Computed values

Q: What does a mean-field microkinetic model on optB88-vdW//rev-vdW-DF2 (worse than guessing on published processes) give for thermal atomic layer deposition of MoSi2 from MoOCl4 followed by SiH2I2 on the Si-terminated (112) surface of tetragonal MoSi2 (doses: 10 Pa for 2 s then 100 Pa for 10 s, with 5 s purges) (remark: this model missed its lab check; some by-products' volatility is assumed; saturation is unsure, as dense layers rebuild the surface; no growth of MoSi2, with solid SiO2 favoured; that may be false, as this functional puts deposition too far uphill)?
A: The net Mo GPC at 200 °C is -0.0095 atoms/nm² and the net Si GPC at 200 °C is 0.0095 atoms/nm².

Task: estimate the result of a mean-field microkinetic model on optB88-vdW//rev-vdW-DF2 (worse than guessing on published processes) for thermal atomic layer deposition of Mo on Mo(111) from Mo(CO)6 and NH3, with Mo(CO)6 dosed first (doses: 10 Pa for 2 s then 100 Pa for 10 s, with 5 s purges) (remark: this model missed its lab check; the model has no sink for the precursor's carbon, so any that stays limits growth; saturation is unsure, as dense layers rebuild the surface; unlimited, CVD-like growth from an endless supply of gas, with solid C favoured; the precursor alone deposits more if its residues can form a compound; not yet steady).
Answer: net Mo GPC at 200 °C 20 atoms/nm²